Computed values

[r2SCAN+D4] Bi1 Lu1 O3 in R3c, (112̄0) surface, 8.8 Å slab: γ_surf = 1.24 J m-2
[r2SCAN+D4+SOC] B1 Ba1 Cu1 Se3 in C2/m, (001) surface, 14.1 Å slab (remark: doubtful: it includes the strain energy of another functional's geometry): γ_surf = 0.25 J m-2